DFT results

With HISS, we obtain for cubic CaO3Si perovskite a theoretical band gap of 7.3 eV. Calculations on Pb on the Sn site (5-fold site) in Ba2BiPd4Sn3 (space group C222) (1/9 substitution) with HSE06 yield a density of states within about 0.4 eV of the Fermi level of 0.405 states/eV per atom.